Formula & Symmetry & Theory & Result \\
\hline
Y$_{2}$MgRh$_{4}$Sn$_{3}$ & #115 & r2SCAN & orbital-resolved DOS at E$_{F}$ for Y 4d (eV⁻¹ per Y atom) 0.79; orbital-resolved DOS at E$_{F}$ for Rh 4d (eV⁻¹ per Rh atom) 0.45; orbital-resolved DOS at E$_{F}$ for Sn 5s (eV⁻¹ per Sn atom) 0.056; orbital-resolved DOS at E$_{F}$ for Sn 5p (eV⁻¹ per Sn atom) 0.42 \\
Ti2GaC & R3m & r2SCAN & orbital-resolved DOS at E$_{F}$ for Ti 3d (eV⁻¹ per Ti atom) 0.43; orbital-resolved DOS at E$_{F}$ for Ga 4s (eV⁻¹ per Ga atom) 0.028; orbital-resolved DOS at E$_{F}$ for Ga 4p (eV⁻¹ per Ga atom) 0.12; orbital-resolved DOS at E$_{F}$ for C 2p (eV⁻¹ per C atom) 0.023 \\
La$_{12}$Co$_{7}$Al & #148 & r2SCAN & orbital-resolved DOS at E$_{F}$ for La 5d (eV⁻¹ per La atom) 0.78; orbital-resolved DOS at E$_{F}$ for La 4f (eV⁻¹ per La atom) 0.076; orbital-resolved DOS at E$_{F}$ for Co 3d (eV⁻¹ per Co atom) 0.40; orbital-resolved DOS at E$_{F}$ for Al 3p (eV⁻¹ per Al atom) 0.52 \\
Sr3MgGa3 & Cmcm & r2SCAN & orbital-resolved DOS at E$_{F}$ for Sr 4d (eV⁻¹ per Sr atom) 0.59; orbital-resolved DOS at E$_{F}$ for Ga 4s (eV⁻¹ per Ga atom) 0.035; orbital-resolved DOS at E$_{F}$ for Ga 4p (eV⁻¹ per Ga atom) 0.74 \\
La$_{3}$In$_{7}$ & #65 & r2SCAN & orbital-resolved DOS at E$_{F}$ for La 5d (eV⁻¹ per La atom) 0.77; orbital-resolved DOS at E$_{F}$ for La 4f (eV⁻¹ per La atom) 0.11; orbital-resolved DOS at E$_{F}$ for In 5s (eV⁻¹ per In atom) 0.065; orbital-resolved DOS at E$_{F}$ for In 5p (eV⁻¹ per In atom) 0.34 \\
V$_{5}$Cr$_{4}$Al & #123 & r2SCAN & orbital-resolved DOS at E$_{F}$ for V 3d (eV⁻¹ per V atom) 1.00; orbital-resolved DOS at E$_{F}$ for Cr 3d (eV⁻¹ per Cr atom) 0.53; orbital-resolved DOS at E$_{F}$ for Al 3p (eV⁻¹ per Al atom) 0.14 \\
ZrPdCuSi$_{2}$ & #119 & r2SCAN & orbital-resolved DOS at E$_{F}$ for Zr 4d (eV⁻¹ per Zr atom) 0.69; orbital-resolved DOS at E$_{F}$ for Pd 4d (eV⁻¹ per Pd atom) 0.14; orbital-resolved DOS at E$_{F}$ for Cu 3d (eV⁻¹ per Cu atom) 0.070; orbital-resolved DOS at E$_{F}$ for Si 3p (eV⁻¹ per Si atom) 0.14 \\
V$_{2}$NiRh$_{9}$ & #123 & r2SCAN & orbital-resolved DOS at E$_{F}$ for V 3d (eV⁻¹ per V atom) 0.85; orbital-resolved DOS at E$_{F}$ for Ni 3d (eV⁻¹ per Ni atom) 1.31; orbital-resolved DOS at E$_{F}$ for Rh 4d (eV⁻¹ per Rh atom) 0.74 \\